When Pt6Al8Si in R-3 is calculated with MS-B86bl, the volume is 15.9 Å³ per atom. We ran PET-OMat-S (machine-learned potential) on FePd8Cu2 in C2/m and found that its volume is 14.5 Å³ per atom. When GdPdSb in P6_3mc, hexagonal is calculated with MACE-MPA-0 (machine-learned potential), the volume is 23.0 Å³ per atom. We ran r2SCAN+D3(BJ) on ReS4W in P-1, triclinic and found that its volume is 18.6 Å³ per atom.